Calculated properties

PBEsol gives Cs2HF (R-3m) a lowest optical-branch frequency at the BZ center (negative for an imaginary mode) of 41.88 cm⁻¹, an average electronic part of the relative permittivity of 2.781, a zero-frequency electronic refractive index (directional average) of 1.668 and a birefringence Δn (n_e − n_o) of 0.000.
GFN1-xTB (tight binding) gives GaAl₃As₄ (Amm2) a cell volume per atom of 22.2 A^3/atom.
PBE predicts that a (112̄0) slab of InGa₂As₂Sb (P3m1) (slab thickness = 8.5 Å) has a surface energy σ of 0.33 J/m².
PBE predicts that Mn₂CdSi (P4/mmm) has a D(E) averaged from about 0.4 eV below to about 0.4 eV above E_F of 0.607 states/eV per atom, a spin polarization near the Fermi level of -38.91 % and a largest atomic spin magnetic moment of 2.203 μB.
AM05 gives a Bi-on-Ge substitution in Ge₃N₄ (I4̄3d) (1-in-12 replacement) (remark: doubtful: it includes the strain energy of another functional's geometry) an energy of substitution of 3.92 eV.
PET-OMAD-S (machine-learned potential) gives a (001) slab of NbPS (Immm) (slab thickness = 11.9 Å) a surface energy σ of 1.42 J/m².
HSE06@PBE predicts that a (010) slab of ferroelectric orthorhombic HfO₂ (slab thickness = 15.2 Å) has an IP of 8.25 eV.
PBEsol gives a (110) slab of CoCuAl (F4̄3m) (slab thickness = 9.7 Å) an E_vac − E_F of 4.49 eV.
PBEsol gives a Pd-on-Cu substitution in 2H delafossite CuInO₂ (1-in-8 replacement) an a of 3.298 Å, a length of lattice vector c of 11.66 Å, a mean dopant-site bond length (CN = 2) of 1.986 Å and a change in average atomic volume of 0.355 %.
PBEsol predicts that Ge₃Si₂C₃ (P3m1) has a D(E) averaged from about 0.4 eV below to about 0.4 eV above E_F of 0.193 states/eV per atom.
PBEsol predicts that InGa₃P₂As₂ (Pm) has a K_0 of 72 GPa.
PBE gives a neutral Gd-site vacancy in NaGdO₂ (I4₁/amd) (32-atom host supercell, chemical potentials taken from the elemental phases) a formation enthalpy of 11.19 eV.
PBEsol gives ScInGeSiO₇ (P1) a mass density of 4.593 g/cm^3, an average nearest-neighbor distance of 1.759 Å, an a of 4.832 Å, a lattice constant b of 5.444 Å, a length of lattice vector c of 5.448 Å and a mean bond length at the In site for 6-fold coordination of 2.185 Å.
HSE06@PBE predicts that the (11-20) surface of ferroelectric LiNbO3 (R3c) (7.8 Å film) has a calculated lowest direct bandgap of 4.938 eV. Measurements on bulk LiNbO3 (R3c) find a smallest direct gap of 4.3 eV (single crystal, 298 K, direct transition).
r2SCAN gives a (100) slab of NbPSe (Immm) (slab thickness = 8.6 Å) an E_vac − E_F of 4.97 eV.
AM05 gives a N-on-O substitution (next to 1 Co and 3 Cr) in CoMgCr₄O₈ (F4̄3m) (12.5% N doping) (remark: not the ground state; doubtful: the moment doesn't fit the electron count, so bands are partly filled on this k-mesh) a total spin magnetic moment of the cell of 13.74 μB and a largest atomic spin magnetic moment of 2.781 μB.